DFT results

1. copper (Cu) (space group Fm-3m), W_Cu-C_i pair, 108-site supercell, 1.90 Å apart, sharing 4 host neighbours, C beside 5 Cu: r2SCAN minimum C-Cu distance 1.90 Å